Calculated properties

At the r2SCAN+rVV10 level, initially clean Pd(111) after adsorption of 7.6 F atoms per nm² (0.79 nm² cell) (remark: a rebuilt layer, which a real surface needn't reach; from a provisional projection; its electronic state is in doubt; r2SCAN+rVV10's magnetism here may be an artefact) shows an ICOHP_avg,before of retained Pd–Pd back bonds for surface Pd that ends up bonded to 1 added F of -0.91 eV and an ICOHP_avg,after of retained Pd–Pd back bonds for surface Pd coordinated by 1 added F of -0.84 eV.